First-principles data

## La4Zn3W3O18 in C2
HSE06 results
volume: 13.2 Å^3/atom